First-principles data

| formula | space group | system | theory | remark | result |
|---|---|---|---|---|---|
| gaseous Cu(OAc) | - | name: (acetato)copper | PBE0-D3(BJ)//ωB97X-D3(BJ) | not checked against measurements; the double hybrid and the other functionals disagree | vertical ionization energy 8.68 eV; adiabatic IP 8.29 eV |
| cleavage of the YHCl–Cl bond in gas-phase YHCl2 | - | - | ωB97M-V//ωB97X-D3(BJ) | not checked against measurements | ΔE_diss(0 K) 5.42 eV |
| alpha-BeO | - | (F_O + H_i) complex, charge 0, atom: Be with 1 F at 1.56 Å and 3 O at 1.62 Å, 1.6 Å from the defect | PBEsol ΔSCF on r²SCAN geometries | such values missed their lab check, which had only other elements | ΔBE(Be 1s) vs. defect-free bulk 0.40 eV |
| bare Si(100) p(2×2) surface with tilted dimers | - | B atom (bonded to 3 C, and to Si of the surface) of intact adsorbed BMe3, at a coverage of 0.85/nm² | PBEsol ΔSCF on r²SCAN+rVV10 geometries | its lab check passed, but had no case like this; at best metastable, as a reacted form is lower | B 1s binding energy (referenced to the vacuum level of the adsorbate-free surface, calibrated to one measured line) 192.37 eV |
| a free-standing (100) film of 8 cation layers cut from α-PbO2-type (Pbcn) GeO2 | - | indexed on a 4.3 × 5.3 × 4.8 Å cell, bare | one-shot HSE06 on r²SCAN+rVV10 orbitals and geometries | this method missed its lab check; the k-mesh can miss a band edge | ionization energy from the bulk VBM averaged over both surfaces 10.09 eV |
| Pt(111)/wz-Al0.67Sc0.33N(0001)/Pt(111) heterostructure under short-circuit conditions | - | 8 cation planes thick, ordered alloy with zigzag chains of the rarer cation, fcc Pt strained to fit the film, abrupt single-domain model, at the interface that the polarization points away from | r²SCAN+rVV10 | not checked against measurements | interface distance d from the film's terminal cations to the electrode's first atomic layer 2.58 Å; first-layer buckling of the electrode 0.40 Å; Bader charge per unit area of the electrode half nearer the interface 0.66 e/nm²; avg. Bader charge, outermost film N -1.82 e; height of the film's outermost N atom relative to its last cation plane 0.51 Å |
| diffusion of the interstitial O along the Σ3 (111)[1-10] symmetric tilt grain boundary in CsCl-type IrAl | - | - | DFT (PBEsol) | not checked against measurements | energy barrier to migration along [1-10] 0.60 eV; energy barrier to migration along [11-2] 0.60 eV; migration barrier along the easiest direction, referenced to bulk 0.31 eV; migration barrier in the easiest direction minus the bulk's, plus the segregation energy -2.03 eV |
| NO adsorbed on Ni-terminated δ-Ni2Si(100) (axes b < a < c) | - | - | detailed balance with unit sticking on optB88-vdW//rev-vdW-DF2 | the same calculation in rev-vdW-DF2 missed its lab check on binding energies | log10 k_des (s⁻¹) at 200 °C -5.6; log10 k_des (s⁻¹) at 300 °C -1.9; log10 k_des (s⁻¹) at 400 °C 0.7 |
| the reaction Ti(C2H4)CpCl2* → TiCpCl2* + C2H4* on Al-terminated γ-TiAl(110) | - | - | optB88-vdW//rev-vdW-DF2 | the same calculation in rev-vdW-DF2 missed its lab check | E_a from the adsorbed reactant 0.40 eV |
| aqueous conversion of [TiO(CHO2)(OH)(H2O)3] (distorted octahedral, singlet, ligand bound by 1 carboxyl O) to [Ti(CH2O2)(OH)4] (trigonal bipyramidal, singlet, ligand bound by 1 carboxyl O, protonated at carboxyl O) | - | balanced by liquid water; ligand, in any protonation state: formate | PBE0-D3(BJ)/SMD//B3LYP-D4 with no outer waters | not checked against measurements | change in standard Gibbs free energy at 25 °C -4.0 kJ/mol |
| the reaction CH3OH* → CH3O* + H* on Si-terminated IrSi(011) (axes b < a < c) | - | - | harmonic transition-state theory on RPBE//rev-vdW-DF2 | - | log10 of the forward rate coefficient in s⁻¹ at 200 °C 11.2; log10 of the forward rate coefficient in s⁻¹ at 300 °C 11.4; log10 of the forward rate coefficient in s⁻¹ at 400 °C 11.6; log₁₀(k_−1/s⁻¹), reverse step, per site with θ = 1 for each reacting adsorbate, T = 300 °C 3.4; log10 of the reactive uptake coefficient per gas-surface collision at T = 300 °C -2.1 |
| amorphous SiO2 surface with an OH density of 4.1 nm⁻² | - | MoO2Cl2 adsorbed on a full inhibitor layer of aniline (bound by aniline + OH* → C6H6N* + H2O; 3.4 per nm²), cell footprint 1.45 nm² | ωB97M-V//r²SCAN+rVV10 | not checked against measurements; one patch of a glass that a learned potential made; the slab has a lower form | E_ads of the molecule (negative = bound) -0.63 eV |
| gaseous SiCl2(acac) | - | name: (acetylacetonato)dichlorosilicon | ωB97M-V//ωB97X-D3(BJ) | not checked against measurements | electron affinity (adiabatic, anion rearranged) 1.17 eV |
| a single Mo adatom on Cu(100) with Si in a quarter of its top layer | - | - | r²SCAN+rVV10 | the adatom is metastable, as it's lower once it enters or rearranges the surface; functionals disagree on its spin; the added element's arrangement is assumed | shortest distance to an Si atom at the most stable adsorption site 2.46 Å; elevation above the unadsorbed surface's outermost atom at the energetically lowest site 1.77 Å; Bader charge at the most stable site 0.32 e; abs(m_s) of the adatom from Hirshfeld partitioning, lowest-energy adsorption site 3.62 μ_B |
| acac adsorbed on Ni/Si-terminated NiSi(111) | - | acac: acetylacetonate | optB88-vdW//rev-vdW-DF2 | the same calculation in rev-vdW-DF2 missed its lab check | formation energy w.r.t. CH4(g) + H2O(g) + H2(g) 2.89 eV |
| neutral Ne atom interacting with a neutral Ru atom in vacuum | - | lowest electronic state found, positive when Ru carries the partial positive charge | scalar-relativistic r²SCAN | - | dipole moment at a separation of 1.1 Å -3.08 D; dipole moment at a separation of 1.2 Å -2.54 D; dipole moment at a separation of 1.3 Å -1.96 D; dipole moment at a separation of 1.4 Å -1.82 D; dipole moment at a separation of 1.5 Å -1.39 D; dipole moment at a separation of 1.6 Å -1.07 D |
| amorphous In-Zn-O with In:Zn = 1:3 | - | Zn atom (bonded to 4 O at 1.96 to 2.03 Å), defect-free quenched configuration #1 | r²SCAN with semicore states | such values missed their lab check; a learned potential made the glass | ⁶⁷Zn quadrupolar coupling constant C_Q 38.4 MHz |
| Cu at the Σ13 (510)[001] symmetric tilt grain boundary in bcc Mo | - | most stable site, one solute atom per 0.76 nm² | DFT (r2SCAN) | - | shortest Cu–Mo interatomic distance involving the solute 2.47 Å; net atomic charge of the Cu solute (Bader) -0.81 e; Voronoi volume of the Cu solute 12.7 Å3 |
| the gas-phase dissociation ScCl3(NH3)⁺ → ScCl2(NH3) + Cl⁺ | - | - | ωB97M-V//ωB97X-D3(BJ) | not checked against measurements | fragmentation energy at 0 K 8.02 eV |
| amorphous 3:1:1 indium-gallium-zinc oxide | - | 11 non-hydroxyl O atoms (those within 4 Å of the defect) at interstitial H (charge -1; as a hydroxyl; nearest metals In at 2.5 Å, In at 2.6 Å, In at 2.7 Å, Zn at 2.8 Å and In at 2.8 Å) | DFT (r2SCAN) | not checked against measurements; a learned potential made the glass; metals trap two of the electrons, and in HSE06 such forms are almost never as stable as charge +1; includes a lasting rearrangement of the glass; without the cell's charged background, about 0.2 eV higher per unit of positive charge | average initial-state O 1s core-level binding energy shift relative to the same atoms in the defect-free structure -0.09 eV |
| gas-phase ion-pair process e⁻ + RhO(OH) → RhO⁺ + OH⁻ + e⁻ | - | - | r²SCAN-D4//ωB97X-D3(BJ) | not checked against measurements | thermochemical reaction threshold ΔE(0 K) 10.51 eV |
| wurtzite GaN | P63mc | La migration by the vacancy mechanism, path: the lowest for long-range travel within one plane, on Ga's site, paired with a vacancy of Ga, charge -3 | DFT (r2SCAN) | a rival form or path lies close; it may have changed its form; not checked against measurements | migration energy at -2% biaxial strain in the (001) plane 2.831 eV |
| gas-phase abstraction Ru(cymene)(tmm) + H → Ru(cyclo[C(C(CH3)2)CHCHC(CH3)CHCH])(tmm) + H2 | - | cymene: p-cymene, tmm: trimethylenemethane | transition-state theory with Eckart tunneling on PBE0-D3(BJ)//ωB97X-D3(BJ) | not checked against measurements | log10 k at 100 °C (high-pressure limit, k in cm³ molecule⁻¹ s⁻¹) -11.2; log10 k at 200 °C (high-pressure limit, k in cm³ molecule⁻¹ s⁻¹) -11.1; log10 k at 300 °C (high-pressure limit, k in cm³ molecule⁻¹ s⁻¹) -11.0; log10 k at 400 °C (high-pressure limit, k in cm³ molecule⁻¹ s⁻¹) -10.9 |
| AlCl3 adsorbed on hydroxylated wurtzite ZnO(0001) with 5.6 bridging OH per nm² | - | not dissociated, surface concentration 0.92E14 cm-2 | r²SCAN+rVV10 | not checked against measurements; partly dissociated, with a bond stretched by over 18%; the slab has an unscreened polarization field; at best metastable, as a reacted form is lower in r2SCAN+rVV10; a bond of the surface opens | energy of adsorption from half an isolated Al2Cl6 molecule -3.24 eV |